Simulation summary

Calculations on Ba3W2O9 (space group R-3m) with WC (remark: doubtful: it includes the strain energy of another functional's geometry) yield a ΔE_f of -2.74 eV atom⁻¹. Calculations on YLiSTe (space group R-3m) with PET-OMat-S (machine-learned potential) yield a ΔE_f of -1.57 eV atom⁻¹. With PET-OMat-S (machine-learned potential), we obtain for tetragonal Co₈Al₃C (space group P422, no. 89) a ΔE_f of 0.14 eV atom⁻¹. Calculations on monoclinic Zr₂S₃Se (space group Pm, no. 6) with r²SCAN+D3(BJ) yield a ΔE_f of -1.61 eV atom⁻¹. Calculations on orthorhombic Cs₃TaSe₂Po₂ (space group Fmm2, no. 42) with PBEsol+SOC (remark: doubtful: it includes the strain energy of another functional's geometry) yield a ΔE_f of -0.79 eV atom⁻¹. With OFR2, we obtain for Y4As3Sb (space group Cmmm) a ΔE_f of -1.59 eV atom⁻¹. Calculations on monoclinic Sb₂STeSe (space group P2/m, no. 10) with vdW-DF2 yield a ΔE_f of -0.25 eV atom⁻¹. With optB88-vdW, we obtain for hexagonal ScTlSe₂ (space group P6₃/mmc, no. 194) (remark: doubtful: it includes the strain energy of another functional's geometry) a ΔE_f of -1.41 eV atom⁻¹. Calculations on rhombohedral Cd₂Zn₂SeTe₃ (space group R3m, no. 160) with optB86b-vdW (remark: doubtful: it includes the strain energy of another functional's geometry) yield a ΔE_f of -0.42 eV atom⁻¹. Calculations on K2AuBrCl3 (space group Amm2) with optB88-vdW (remark: doubtful: it includes the strain energy of another functional's geometry) yield a ΔE_f of -1.44 eV atom⁻¹. Calculations on hexagonal NaClF₂ (space group P6₃/mmc, no. 194) with r2SCAN yield a ΔE_f of -1.73 eV atom⁻¹. With AM05, we obtain for orthorhombic Sc₃SeTe₂ (space group Immm, no. 71) a ΔE_f of -1.29 eV atom⁻¹.